crystal	symmetry	system	theory	formation energy per atom [eV per atom]
Ba4Sr2Sn3Tc3O18	P-1	-	HSE06	-2.24
KTa20Te10	I4/m	-	r²SCAN	-0.27
NbRuWTe6	Pmn21	-	r2SCAN+rVV10	-0.32
Mn2IrAl	P4/mmm	-	r²SCAN	-0.53
CaCd4O5	I4/m	-	r²SCAN	-1.66
Ti3Mo	Immm	-	r²SCAN	-0.05
Cr5B4	P6/mmm	-	r²SCAN	-0.31
Cs3PrN2	Pbcn	without spin polarization	r²SCAN	-0.13
Ru2VO7	P21/c	-	r2SCAN+rVV10	-1.58
SiTe2	P21/c	without spin polarization	r2SCAN+rVV10	-0.08
Y3WN5	Pnma	-	r²SCAN	-1.55
K4W2OCl10	I4/mmm	-	r2SCAN+U+rVV10	-1.77